Calculated properties

charge-compensated Ni-doped tetragonal Hf0.5Zr0.5O2 (P42/nmc) with Ni on 9.38% of cation sites and vacancies on 4.69% of O sites (stress-free, one quasi-random Zr15Hf14Ni3O61 cell) was studied in LDA (remark: not checked against measurements; the tetragonal cell is distorted, and is tetragonal only on average), where its shortest lattice parameter of the pseudocubic cell equals 4.999 angstrom, its intermediate pseudocubic lattice parameter equals 5.006 angstrom and its longest cell edge in the pseudocubic setting equals 5.059 angstrom. Within r2SCAN, charge-compensated Zn-doped tetragonal ZrO2 (P42/nmc) with Zn on 3.12% of cation sites and vacancies on 1.56% of O sites (clamped to the polar phase's (001) plane at 0% biaxial strain, in its own lowest orientation, one quasi-random Zr31ZnO63 cell) (remark: not checked against measurements) is found to have a shortest lattice parameter of the pseudocubic cell of 5.070 angstrom, an intermediate pseudocubic lattice parameter of 5.094 angstrom and a longest cell edge in the pseudocubic setting of 5.280 angstrom. Si:HfO2, tetragonal P42/nmc, 12.5% cation-site substitution, dopants ordered into adjacent cation planes in turn perpendicular to the polar-phase c axis (stress-free, Hf28Si4O64 cell) was studied in LDA (remark: not checked against measurements; the tetragonal cell is distorted, and is tetragonal only on average), where its shortest lattice parameter of the pseudocubic cell equals 4.953 angstrom, its intermediate pseudocubic lattice parameter equals 4.957 angstrom and its longest cell edge in the pseudocubic setting equals 5.149 angstrom. charge-compensated Sc-doped tetragonal Hf0.5Zr0.5O2 (P42/nmc) with Sc on 6.25% of cation sites and vacancies on 1.56% of O sites (clamped to the polar phase's (111) plane at -3% biaxial strain, in its own lowest orientation, one quasi-random Hf15Zr15Sc2O63 cell) was studied in PBEsol (remark: not checked against measurements; the tetragonal cell is distorted, and is tetragonal only on average), where its shortest lattice parameter of the pseudocubic cell equals 5.112 angstrom, its intermediate pseudocubic lattice parameter equals 5.119 angstrom and its longest cell edge in the pseudocubic setting equals 5.245 angstrom. HfO2 with the monoclinic P21/c structure, Lu acceptors on 18.8% of the cation sublattice, O-site vacancies (4.69%) providing charge compensation (stress-free, one quasi-random Hf26Lu6O61 cell) was studied in r2SCAN (remark: not checked against measurements), where its shortest lattice parameter of the pseudocubic cell equals 5.174 angstrom, its intermediate pseudocubic lattice parameter equals 5.191 angstrom and its longest cell edge in the pseudocubic setting equals 5.324 angstrom. Hf0.5Zr0.5O2 with the monoclinic P21/c structure, Ba acceptors on 3.12% of the cation sublattice, O-site vacancies (1.56%) providing charge compensation (clamped to the polar phase's (111) plane at +3% biaxial strain, in its own lowest orientation, one quasi-random Zr16Hf15BaO63 cell) was studied in r2SCAN (remark: not checked against measurements), where its shortest lattice parameter of the pseudocubic cell equals 5.007 angstrom, its intermediate pseudocubic lattice parameter equals 5.189 angstrom and its longest cell edge in the pseudocubic setting equals 5.361 angstrom. Within PBEsol, ZrO2 with the monoclinic P21/c structure, Y acceptors on 6.25% of the cation sublattice, O-site vacancies (1.56%) providing charge compensation (clamped to the polar phase's (001) plane at +2% biaxial strain, in its own lowest orientation, one quasi-random Zr30Y2O63 cell) (remark: not checked against measurements) is found to have a shortest lattice parameter of the pseudocubic cell of 5.167 angstrom, an intermediate pseudocubic lattice parameter of 5.174 angstrom and a longest cell edge in the pseudocubic setting of 5.371 angstrom. Within r2SCAN, non-polar orthorhombic (Pbcn) HfO2 with Ce on 6.25% of the cation sites (clamped to the polar phase's (001) plane at -1% biaxial strain, in its own lowest orientation, one quasi-random Hf30Ce2O64 cell) (remark: not checked against measurements) is found to have a shortest lattice parameter of the pseudocubic cell of 5.007 angstrom, an intermediate pseudocubic lattice parameter of 5.216 angstrom and a longest cell edge in the pseudocubic setting of 5.696 angstrom.